{"compound": "(010)-oriented NaUP3O11 surface", "space_group": "P21/c, no. 14", "system": "NaO-terminated, with 2 O beneath, from the bulk band edges", "method": "HSE06", "IP [eV]": 8.58}
{"compound": "(110)-oriented Tl2CS3 surface", "space_group": "C2/c, no. 15", "system": "Tl-terminated, with S beneath", "method": "r2SCAN+rVV10", "γ_surf [J m⁻²]": 0.26}
{"compound": "Ta4Co5As5", "space_group": "I-4", "system": "P on As's site, site 8g at 0.09 0.21 0.75, in the growth that favours it most", "method": "r2SCAN with HSE06 band edges", "formation energy (EF = Eg/2) [eV]": 0.58}
{"compound": "Co3Se4O10Cl2", "space_group": "C2/m", "system": "(010) surface, ending in CoCl2 over 3 O, from the bulk band edges", "method": "r2SCAN+U", "conduction band minimum below the vacuum level [eV]": 3.96}